Experiment gives unstrained IrO2 (rutile, P42/mnm) a = 4.49, c = 3.14 Å. Experiment gives unstrained IrO2 (tetragonal, P42/mnm) a density of 11.66 g/cm³. Calculations on IrO2 (P42/mnm) (-1% uniaxial strain along [110]) with DFT (r2SCAN) yield a lattice constant a of 4.465 Å, a cell parameter along the c axis of 3.172 Å, a theoretical density of 11.78 g/cm³, a ⟨d<sub>NN</sub>⟩ of 1.952 Å, a smallest first-neighbour distance of iridium of 1.943 Å and a longest Ir bond length in the first coordination shell of 1.996 Å.
With DFT-PBE, we obtain for Bi (I41/amd) a density of states within about 0.2 eV of the Fermi energy of 0.564 states/eV per atom and an average Fermi velocity of 14.00 10⁵ m/s.
Calculations on Hg1 Sn1 Zn2 (Cm) with MACE-MPA-0 (machine-learned potential) yield a G<sub>VRH</sub> of 4.57 GPa, a Young's modulus (Voigt–Reuss–Hill average) of 13.25 GPa, a ν<sub>VRH</sub> of 0.449, a longitudinal acoustic velocity (polycrystalline average) of 2.402 km/s, a v<sub>t</sub> (polycrystal) of 0.728 km/s and a Debye temperature Θ<sub>D</sub> from the average sound velocity of 88.59 K.
With DFT-PBE, we obtain for a sheet of Bi1 Cl3 (ε<sub>yy</sub> = +1.6%, other strain components zero, y in-plane and ⊥ shortest lattice vector) a CBM effective mass of 0.83 m0.
When PbTiO3 (tetragonal perovskite, P4mm) is measured, the bulk modulus is 85.7 GPa (X-ray diffraction). With PET-OMAD-S (machine-learned potential), we obtain for cubic PbTiO<sub>3</sub> (Pm-3m) a K<sub>0</sub> of 176 GPa.
With DFT (r2SCAN), we obtain for Al1 In1 N2 (Cm) (uniaxial strain ∥ [010]: +3.6%) a lattice constant a of 12.08 Å, a unit-cell edge length b of 3.425 Å, a cell parameter along the c axis of 7.841 Å, a theoretical density of 5.406 g/cm³, a ⟨d<sub>NN</sub>⟩ of 1.961 Å and a smallest first-neighbour distance of aluminum of 1.874 Å.
With PET-OMAD-S+D3(BJ) (machine-learned potential), we obtain for Ba1 Hf2 O6 Sr1 (P4/mmm) (33% unlike-species pairs, P4/mmm ordering) a cell volume per atom of 13.8 Å³ per atom.
Calculations on Ba4 Ca1 O15 Zr5 (Cmmm) (uniaxial strain ∥ [001]: +1%) with DFT-PBE yield a lattice constant a of 5.948 Å, a unit-cell edge length b of 29.66 Å, a cell parameter along the c axis of 4.252 Å, a theoretical density of 5.692 g/cm³, a ⟨d<sub>NN</sub>⟩ of 2.268 Å and a smallest first-neighbour distance of barium of 2.930 Å.
With DFT-PBEsol, we obtain for Cd2SiMoO7 (Cm) a computed min. direct gap of 2.415 eV.
Calculations on Cd2 Mg2 Se7 Zn3 (R3m) with SevenNet-0+D3(BJ) (machine-learned potential) yield a K<sub>0</sub> of 54 GPa.
Calculations on Mg1 Te3 (P-42<sub>1</sub>m) ((001)-plane biaxial strain: -3%, cell clamped out of plane) with DFT-PBEsol (remark: without LO-TO splitting) yield a maximum zone-center phonon frequency (no LO-TO splitting) of 267 cm-1.
With DFT (LDA), we obtain for Sc2SeTe2 (R-3m) a formation energy per atom of -1.41 eV per atom.